DFT-HSE06 predicts that Pd on As's site in monoclinic As2Se3 (P21/c) (on the 4e site with 3 Se neighbours at a mean 2.42 Å) has a Pd–Se nearest-neighbour bond length for charge -3 of 2.40 angstrom and a Pd dopant offset from the lattice site at q = -3 of 1.18 angstrom.